DFT results

| Formula | Space group | System | Theory | Remark | Result |
|---|---|---|---|---|---|
| SiH2(NHtBu)2 adsorbed on bare TiN(100) | - | molecular adsorption, coverage 0.56 nm⁻² | r2SCAN+rVV10 | - | slab deformation energy 0.44 eV; molecular deformation energy on adsorption 2.52 eV; interaction energy between the distorted adsorbate and distorted surface -5.44 eV; nonlocal vdW term of the adsorption energy -0.93 eV |
| the gas-phase dissociative electron attachment e⁻ + RuF3(NH2) → RuF2(NH2) + F⁻ | - | - | PBE0-D3(BJ)//ωB97X-D3(BJ) | not checked against measurements; a ground state's spin is unsure | thermochemical threshold Eth(0 K) 0.36 eV |
| Ir(111) with one fcc-bound O atom per four top-layer Ir atoms (2×2 periodicity) | - | surface Ir atom (bonded to H and 9 Ir; 1.2 Å below the adsorbate-free surface's top heavy atom) beside intact adsorbed SiMe4, coverage 0.98 × 10¹⁴ cm⁻² | PBEsol ΔSCF on r2SCAN+rVV10 geometries | its lab check passed, but had no case like this | Ir 4f7/2 binding energy (referenced to the Fermi level, calibrated to one measured line) 60.34 eV; Ir 4f7/2 CLS relative to the substrate component -0.47 eV |
| Si(OH)3-NH2 + H3O⁺ acid hydrolysis reaction in water (Si–N cleavage, silicon nitride cluster model) | - | with 6 extra explicit water molecules and 1 M etchant, via an associative route | ωB97M-V/SMD//B3LYP-D4 | this method missed its lab check; ωB97M-V's Si-N barriers are far below those from measured etch rates | maximum Gibbs energy rise from the reactants or any minimum to a later transition state at 25 °C 24.7 kJ/mol; common logarithm of the transition-state theory (TST) rate per bond per second in 1 molar etchant at 25 °C 8.5 |
| alpha-AlF3 | R-3c | C_{i} | HSE06 | a lower state may be missing; the host's gap may be too narrow; this method missed its lab check | (0/2+) charge transition level above the VBM 4.41 eV; (0/2+) charge transition level below the CBM 6.13 eV; (-/0) charge transition level above the VBM 7.41 eV; (-/0) charge transition level below the CBM 3.13 eV; (2-/-) charge transition level above the VBM 10.05 eV; (2-/-) charge transition level below the CBM 0.48 eV |
| gas-phase reaction Mo(iPr)F5 → MoF5 + iPr | - | - | PBE0-D3(BJ) | - | reactant Mo-C distance to the leaving group 2.154 Å; total Wiberg-Mayer bond order to the dissociating ligand 0.81; k_rel (relaxed force constant) of the bond undergoing dissociation 131 N/m; Σq_Bader over the atoms of the leaving ligand, reactant state 0.04 e; bond snapping energy (electronic, unrelaxed fragments) 219 kJ/mol |
| splitting of a free SnHI molecule into neutral SnH and I fragments | - | - | PBE0-D3(BJ)//ωB97X-D3(BJ) | not checked against measurements | dissociation energy at 0 K 2.75 eV |
| amorphous phase of In-Ga-Zn-O with 5:1:6 cation stoichiometry | - | O atom (bonded to 3 In and 1 Zn; 3.82 Å from the defect) at interstitial H (charge -1; as H on metal; nearest metals In at 1.8 Å, Zn at 2.2 Å, Zn at 2.5 Å, Zn at 3.2 Å and In at 3.3 Å) | r2SCAN | such values missed their lab check; a learned potential made the glass; usually not the lowest form at this charge | ¹⁷O NMR quadrupolar coupling parameter C_Q -1.72 MHz; EFG tensor asymmetry 0.80 |
| H-covered (0001) surface of GaN | - | reaction H* + H* → H2(g) (recombinative desorption) at two neighbouring top atoms (Al-H and Ga-H), 0.75 ML H coverage, 1.05 nm² surface cell | transition-state theory on rev-vdW-DF2//r2SCAN+rVV10 | r2SCAN+rVV10 missed its lab check on barriers; the products lie above the transition state | log10[k(700 °C)/s⁻¹] 4.5; log10[k(900 °C)/s⁻¹] 6.1; log10[k(1100 °C)/s⁻¹] 7.2 |
| LaO⁺ → La⁺ + O in the gas phase | - | - | ωB97M-V//ωB97X-D3(BJ) | not checked against measurements; unsure, as CCSD(T) disagrees; an atom's spin-orbit lowering may be too small | dissociation energy D_0 8.10 eV |
| MoOCl* → MoO* + Cl* on the Si-terminated tetragonal MoSi2(112) surface | - | - | r2SCAN+rVV10//rev-vdW-DF2 | the same calculation in rev-vdW-DF2 missed its lab check | barrier height from the adsorbed reactant to the transition state 0.86 eV |
| the reaction 3 Ir(Me-amd)(CO)2(g) + 10 SiH2I2(g) → Ir3Si5(s) + 5 SiI4(g) + 3 CH3CHNCH3(g) + 3 CH2NH(g) + 6 CO(g) + 17/2 H2(g) | - | Me-amd: N,N'-dimethylacetamidinate | ωB97M(2) with measured sublimation enthalpies and rev-vdW-DF2's formation energy of the solid | the same calculation in ωB97M-V missed its lab check | reaction enthalpy at 298 K 1.07 eV |
| amorphous InGaZnO4 of low density (5.24 g/cm³) | - | Ga atom (bonded to 4 O at 1.80 to 1.94 Å), defect-free, quenched sample 2 | HSE06 on r2SCAN geometries | such values missed their lab check; a learned potential made the glass; the sign means little, as η is near 1 | gallium-71 quadrupolar coupling C_Q -21.3 MHz |
| PTa | I41md | - | optB88-vdW//rev-vdW-DF2 | not checked against measurements | harmonic Gibbs free energy of formation at 200 °C from solid Ta and black phosphorus -0.887 eV/atom; harmonic Gibbs free energy of formation at 300 °C from solid Ta and black phosphorus -0.878 eV/atom; harmonic Gibbs free energy of formation at 400 °C from solid Ta and black phosphorus -0.870 eV/atom |
| clean W(110) | - | Hf atom (in C6H18HfN3; bonded to 3 N, and to 2 W of the surface) of the adsorbed product of the step Hf(NMe2)4 → Hf(NMe2)3* + NMe2*, coverage 0.88 × 10¹⁴ cm⁻² | r2SCAN on r2SCAN+rVV10 geometries | the product may have lower forms | ground-state q_Bader(Hf) 1.89 e; Bader charge of Hf with the core hole (hole charge included) 1.48 e; screening electrons gained by the adsorbate with the core hole (Bader count, which overstates charge transfer) 1.24 |
| isolated Be⁰–Tc⁰ atom pair | - | lowest-energy electronic solution found, head-on encounter, energy as ECM | scalar-relativistic CCSD(T) | not checked against measurements | r_min(E = 1 eV) 1.623 Å; r_min(E = 3 eV) 1.472 Å; r_min(E = 10 eV) 1.237 Å; r_min(E = 30 eV) 1.005 Å; r_min(E = 100 eV) 0.759 Å; r_min(E = 300 eV) 0.544 Å |